Simulation summary

Compound, Symmetry, System, Theory, Remark, Result
HgCu5, Amm2, -, DFT-r2SCAN, -, atomic volume 13.2 Å³/atom
Ca5Au4Ga, P4/mmm, -, LDA (VWN), doubtful, electronic density of states near the Fermi level (within about 0.2 eV) 0.696 states/eV per atom
Li14P2N6O3, P-3, +2.4% biaxial strain in the (0001) plane, DFT-PBEsol, -, strain energy 5.251 meV per atom; avg. in-plane stress (+ = tension) 4.224 GPa
YNiMn, Pmma, -, DFT-HSE06, -, electronic density of states near the Fermi level (within about 0.2 eV) 0.479 states/eV per atom